intermetallic Mn₄Fe [No. 198] was studied in r²SCAN, where its shear modulus μ equals 76 GPa and its Young's modulus E equals 176 GPa.
scandium gallium sulfide (ScGa₃S₆) [No. 163] was studied in r²SCAN, at 300 K with vibrations, where its V(300 K) from r2SCAN with phonon contributions equals 29.40 Å3/atom.
GaNbO₄ (gallium niobate) [No. 14] was studied in r²SCAN, where its theoretical density equals 5.75 g/cm³ and its cohesive energy per atom equals 5.94 eV per atom.
Within r²SCAN, the (010) Cs₃GaOS₂ surface [No. 14] is found to have a specific surface energy of 0.26 J/m².
L12 Fe₃Pd was studied in r²SCAN, where its theoretical density equals 8.73 g/cm³, its E_hull (compound itself excluded from the hull) equals 89 meV atom⁻¹, its cohesive energy per atom equals 4.50 eV per atom and its DOS at the Fermi level equals 0.95 per eV per atom.
Within HSE06, potassium lithium lutetium oxide (KLiLu₂O₄) [No. 160] is found to have a net magnetic moment μ of 0.00 μB/atom.
Within r²SCAN with spin-orbit coupling, BiSnTe [P-3m1] is found to have a r²SCAN bandgap Eg with SOC of 0.00 eV.
Within r²SCAN, Pb₄Sn₂Sb₂O₁₃ [No. 20] is found to have a theoretical density of 8.45 g/cm³, an E_hull (compound itself excluded from the hull) of -41 meV atom⁻¹ and a cohesive energy per atom of 4.46 eV per atom.
Within r²SCAN+rVV10, intermetallic Na₂Li₂SrBi₂ [No. 166] is found to have a ΔHf of -0.74 eV per atom.
Within r²SCAN, GaO (gallium monoxide) [No. 61] is found to have a theoretical density of 4.97 g/cm³, an E_hull (compound itself excluded from the hull) of -30 meV atom⁻¹ and a cohesive energy per atom of 4.61 eV per atom.
Within r²SCAN, Tl₂Ag₂HgZn₃As₄Se₁₂ [No. 1] is found to have a r2SCAN-BTE κl ∥ a at 300 K of 0.29 W/mK, a lattice thermal conductivity along the b axis at 300 K (BTE, r2SCAN) of 0.29 W/mK, a c-axis κ_lat at 300 K from first-principles Boltzmann transport (r²SCAN) of 0.28 W/mK, a κ-weighted median phonon MFP (r2SCAN, BTE, 300 K) of 2.6 nm, a Tr(κL)/3 of the isotopically pure material at 300 K (BTE, r2SCAN functional) of 0.29 W/mK and a r2SCAN BTE 4ph share of heat-carrying phonon scattering at T = 300 K of 20.3 %.
Within r²SCAN, Ba3FeMoTcO9 [P4mm] is found to have a highest magnetic moment on any atom of 3.70 μ_B, a saturation magnetization of 0.03 T, a Fermi-level spin polarization magnitude of 86 % and an E(lowest non-FM order) − E(FM) of -234 meV per magnetic atom.
Within r²SCAN, Rb₂WO₂F₄ [No. 8] is found to have a net magnetic moment μ of 0.00 μB/atom.
Within Boltzmann equation in r²SCAN+U, LiFe2GaRh2O8 [P43212] (temperature: 300, grain: 50) is found to have an average phonon linewidth-to-frequency ratio at 300 K from the Boltzmann transport equation with r2SCAN+U of 1.10 % and a coherence fraction κC/κL at 300 K (r2SCAN+U, BTE) of 2.21 %.
Ta4Ag7Al29 [P4/mmm] was studied in r²SCAN, where its average interband ε2 from 800 to 2500 nm equals 73.7, its mean absorption cross section per unit volume of a small sphere in water at wavelengths from 700 to 1350 nm equals 2.2 μm² per μm³ and its mean absorption cross section per unit volume of a small sphere in water at wavelengths from 400 to 700 nm equals 11.1 μm² per μm³.
vanadium nitride (V₃N) [No. 167] was studied in r²SCAN, where its ΔHf equals -0.76 eV per atom.